DFT (PBEsol) gives UZrN2 (R-3m) a net magnetization of 0.00 μB per atom.

r2SCAN meta-GGA gives IrInMg2TeO8 (C2, monoclinic) a net magnetization of 0.00 μB per atom.

r2SCAN meta-GGA predicts that the Bi6Cs2O3S6Cl2 (100) surface (C2/m, monoclinic) has a surface energy of 0.07 J m⁻².

r2SCAN meta-GGA gives VAl12 (P63/m) a V/N of 15.7 Å³ per atom.